* rhombohedral CaBiO3 (calcium bismuth oxide) (R3), (01-12)-oriented surface: r2SCAN meta-GGA surface energy 0.65 J/m²
* monoclinic Zn16Se15S (Cm), (001)-oriented surface: r2SCAN meta-GGA surface energy 0.39 J/m²